First-principles data

Task: estimate the r2SCAN on HSE06 geometries result for Ca on Zr's site next to Si on Zr's site in monoclinic ZrO2 (P21/c) (charge -1, spin 1/2, about C1 symmetry, nucleus: Ca with 7 O at 2.19 to 2.61 Å, part of the defect, 4.69 Å from the atom with the most spin) (remark: this charge is never the stable one).
Answer: C_Q(⁴³Ca) -5.23 MHz and net spin within the atom's Voronoi cell 0.006 electrons

Q: What does DFT-r2SCAN give for interstitial H near the interface of SiO2 on relaxed Si0.5Ge0.5(001) (1.0 Å into the amorphous SiO2 from interface 2, bonded to 1 Ge + 1 Si at charge +1, bonded to 1 Si at charge -1) (remark: one site in one model; the same calculation in HSE06 missed its lab check)?
A: The +1/-1 CTL relative to the Si0.5Ge0.5 VBM is 0.33 eV.

Q: What does DFT-HSE06 give for interstitial H in amorphous In-Nb-O with an In/Nb atomic ratio of 5/1 (mean over sites) (remark: a learned potential made the glass; not checked against measurements)?
A: The E_a,min (single proton hop to another O, q = +1) is 0.67 eV.

Q: What does ωB97M-V//ωB97X-D3(BJ) give for the gas-phase dissociation InH(NMe3)⁻ (in loosely held pieces) → In(NMe3)⁻ (as loosely held pieces) + H (remark: not checked against measurements; the ion is at best metastable; a dipole-bound anion wouldn't show in this basis)?
A: The E_diss at 0 K is 2.52 eV.

Q: What does DFT-r2SCAN give for S hopping between interstitial positions in trimolybdenum silicide (Pm-3n) (at the highest saddle for diffusion in three dimensions, S next to 3 Mo and 2 Si) (remark: rough, from a coarse k-mesh)?
A: The relaxation volume ΔV_rel is 19.1 Å^3.

Q: What does r2SCAN+rVV10 give for the reaction AsH3(g) → AsH2* + H* (dissociative adsorption; AsH2 goes to the Ga atom and H to the As atom) at two bonded surface atoms (bare Ga and bare As) on bare GaAs (110) slab subjected to −3.0% in-plane strain (1.27 nm² cell) (remark: this method missed its lab check on barriers)?
A: The E_a from the adsorbed state is 1.20 eV, the transition-state energy relative to the separated reactants is 0.56 eV and the reverse activation energy is 0.64 eV.

Task: estimate the PBEsol on r2SCAN+rVV10 geometries result for (001)-oriented polar orthorhombic HfO2 (space group Pca2_1) between short-circuited (110)-oriented tungsten electrodes (8 cation planes thick, bcc W strained to fit the film, abrupt single-domain model, polarization counted from cubic fluorite, with 1/2 O removed and 1/2 N added for each outermost cation at its top interface, at the bottom electrode) (remark: the same calculation in r2SCAN+rVV10 missed its lab check; includes any change in the interface's bonding).
Answer: change in electron Schottky barrier height on polarization reversal (P away from minus toward the electrode) -0.59 eV

Q: What does DD-RSH-CAM give for Bi at the Se position in ordered GeSe0.25S0.75 (P-1) (an ordered alloy) (remark: spin-orbit coupling matters here, and is left out; a charge may not be stable; this method missed its lab check)?
A: The E(0/+1) - E_VBM is 0.38 eV, the E_CBM - E(0/+1) is 1.20 eV, the E(-1/0) - E_VBM is 0.56 eV and the E_CBM - E(-1/0) is 1.01 eV.

Q: What does DFT-r2SCAN give for an O atom (bonded to 4 In; 3.31 Å from the defect) at an O vacancy holding two H (charge 0; as two H on metals; the missing O was bonded to 3 In and 1 Ga; nearest metals Ga at 2.1 Å, In at 2.2 Å, In at 2.2 Å, In at 2.3 Å and In at 3.6 Å) in amorphous In-Ga-O with In:Ga = 3:1 (remark: such values missed their lab check; a learned potential made the glass)?
A: The ¹⁷O C_Q is 2.60 MHz and the quadrupolar asymmetry parameter η_Q is 0.69.

Q: What does DFT-r2SCAN give for Mo(Ir) Σ3 (112)/[1-10] symmetric tilt grain boundary, bcc Mo host with Ir at the boundary (one solute atom per 0.73 nm²) (remark: this method missed its lab check)?
A: The solute binding energy at the most stable site relative to a substitutional site in bulk Mo, negative if bound is -0.57 eV.

Task: estimate the rev-vdW-DF2 result for the band of the N-H stretch of weakly hydrogen-bonded NH bonded to three Al (one mode per cell) at the reacting site before the step N-H* + N-Hf(NH2)3* → (N)2Hf(NH2)2* + NH3 (earlier: HfCl4 binds at N-H and loses Cl as HCl, then NH3 replaces the grafted group's Cl with NH2, releasing HCl (three times)) on AlN(10-10) with all Al on-top sites singly occupied by NH2 and all N on-top sites by H (0.9 nm² cell) (remark: not checked against measurements).
Answer: IR intensity per cell with the field normal to the surface 11 km/mol

Q: What does RPBE give for monoclinic CoGe (C2/m) (remark: not checked against measurements)?
A: The combined area of the spin-up and spin-down Fermi surfaces is 24.6 Å⁻², the v_F (Fermi-surface average) is 4.25 ×10⁵ m/s and the N(E_F) is 0.566 states/(eV atom).

Q: What does RPBE on r2SCAN+rVV10 geometries give for a short-circuited TiN(111)/Al0.67Sc0.33N(0001)/TiN(111) capacitor with a wurtzite film and Ti-terminated electrodes (8 cation planes thick, ordered alloy with zigzag chains of the rarer cation, rock-salt TiN strained to fit the film, single domain, with 1/3 O added for each outermost cation at its top interface, polarized toward the top interface) (remark: not checked against measurements; the electrode is strained by up to 5.6%)?
A: The change in the top electron barrier on going from the stoichiometric to the off-stoichiometric interface is -0.21 eV.

Q: What does RPBE//r2SCAN+rVV10 give for the reaction Ga* + 3 HCl(g) + en(g) → Ga vacancy holding 3 H + GaCl3(en)(g) (en = ethylenediamine) at a top Ga atom (originally bonded to 3 O) on β-Ga2O3 (010), clean surface (1.37 nm² cell) (remark: not checked against measurements; the surface is metastable, as it has a lower form)?
A: The ΔE_overall per atom removed is -4.92 eV.

Task: estimate the B3LYP-D4/C-PCM result for the aqueous cleavage of the Si-N bond of Si(NH2)3-NH2 (a cluster model of silicon nitride) by H3PO4 (2 further explicit waters, etchant at 1 mol/L, associative path) (remark: this method missed its lab check; ωB97M-V's Si-N barriers are far below those from measured etch rates).
Answer: free energy rise between the two structures that determine the ωB97M-V barrier (25 °C) 33.8 kJ mol⁻¹

Q: What does binary-encounter-Bethe (BEB) theory on G0W0 levels//ωB97X-D3(BJ) give for gaseous SnCl4 (name: tin tetrachloride) (remark: not checked against measurements)?
A: The 15 eV total electron ionisation (EI) cross-section is 1.80 Å², the 20 eV total electron ionisation (EI) cross-section is 6.02 Å², the 30 eV total electron ionisation (EI) cross-section is 11.5 Å², the 50 eV total electron ionisation (EI) cross-section is 15.7 Å², the 70 eV total electron ionisation (EI) cross-section is 16.3 Å² and the 100 eV total electron ionisation (EI) cross-section is 15.6 Å².